| formula | space group | functional | vibrational free energy (50 K) [meV/atom] | vibrational free energy (100 K) [meV/atom] | vibrational free energy (200 K) [meV/atom] | vibrational free energy (298 K) [meV/atom] | vibrational free energy (600 K) [meV/atom] | vibrational free energy (1000 K) [meV/atom] |
|---|---|---|---|---|---|---|---|---|
| HgCd4S5 | R3m | r2SCAN+rVV10 | 30 | 23 | -1 | -36 | -186 | -444 |
| CdCl2-type cadmium(II) bromide | - | r2SCAN+rVV10 | 18 | 10 | -20 | -61 | -233 | -521 |
| lithium peroxide (Li2O2) | P42/mnm, #136 | r²SCAN | 77 | 76 | 69 | 56 | -18 | -170 |
| Na2Al2TeS3 | C2, #5 | r2SCAN+rVV10 | 40 | 36 | 18 | -10 | -135 | -360 |
| magnesium hydrogen selenite (Mg(HSeO3)2) | P21/c, #14 | r²SCAN | 112 | 110 | 101 | 86 | 9 | -142 |
| Ag2HgSiS4 | I-42m, #121 | r²SCAN | 35 | 28 | 5 | -29 | -174 | -424 |
| Ga2GeTe | I-42d | r2SCAN+rVV10 | 28 | 22 | 0.0 | -33 | -178 | -431 |
| lanthanum orthoantimonate (LaSbO4) | C2/c, #15 | r²SCAN | 64 | 62 | 53 | 36 | -53 | -226 |
| Ba3Sb2P | P-62m, #189 | r2SCAN+rVV10 | 18 | 10 | -20 | -61 | -233 | -522 |
| LuCu2O4 | C2/c, #15 | r²SCAN | 65 | 63 | 55 | 38 | -48 | -218 |
| Li2MnSnS4 | Pna21 | r²SCAN | 43 | 40 | 25 | 1 | -114 | -325 |
| K3AuO | Pm-3m | r2SCAN+rVV10 | 20 | 12 | -20 | -63 | -237 | -528 |
| Cu3(SeO3)2F2 | C2/m, #12 | r2SCAN+rVV10 | 60 | 57 | 43 | 21 | -84 | -278 |
| ZrFeIrAl | F-43m, #216 | r²SCAN | 40 | 38 | 25 | 1 | -111 | -320 |
| quicklime (CaO) | - | r²SCAN | 55 | 54 | 46 | 30 | -59 | -235 |
| kotoite-type cadmium orthoborate | - | r²SCAN | 83 | 81 | 71 | 53 | -33 | -199 |
| Ni2Te3O8 | C2/c | r2SCAN+U | 63 | 61 | 51 | 33 | -59 | -236 |
| YScGe2O7 | C2, #5 | r²SCAN | 72 | 71 | 62 | 46 | -37 | -203 |
| Cs2VF4 | I4/mmm, #139 | r2SCAN+U | 35 | 31 | 11 | -18 | -150 | -384 |
| KSbO2 | C2/c, #15 | r²SCAN | 48 | 45 | 28 | 3 | -113 | -325 |
| B1 silver(I) bromide | - | r²SCAN | 11 | 1 | -37 | -86 | -282 | -603 |
| ZnBeSe2 | P-4m2, #115 | r²SCAN | 43 | 39 | 24 | -1 | -119 | -333 |
| A15 Mo3Ge | Pm-3n | r²SCAN | 36 | 34 | 20 | -4 | -122 | -337 |
| Ba4YMn3O12 | R-3m, #166 | r2SCAN+U | 56 | 54 | 41 | 21 | -80 | -271 |
| BaLaSi4N7 | P63mc, #186 | r²SCAN | 89 | 88 | 81 | 67 | -4 | -151 |
| Ba2TaVO6 | I4/mmm, #139 | r2SCAN+U | 58 | 56 | 46 | 27 | -68 | -250 |
| GeAsP | P21 | r2SCAN+rVV10 | 39 | 36 | 20 | -6 | -127 | -346 |
| caesium metavanadate (CsVO3) | Pbcm, #57 | r²SCAN | 62 | 57 | 40 | 14 | -101 | -309 |
| PbGe(PO4)2 | C2/c, #15 | r²SCAN | 90 | 88 | 80 | 65 | -12 | -166 |
| Pb3O(BO3)F | Pbcm, #57 | r2SCAN+rVV10 | 61 | 56 | 38 | 11 | -108 | -320 |
| LaMgPd | P-62m, #189 | r²SCAN | 22 | 15 | -12 | -50 | -211 | -485 |
| CoSiF6 | R-3 | r2SCAN+U | 69 | 68 | 59 | 43 | -41 | -207 |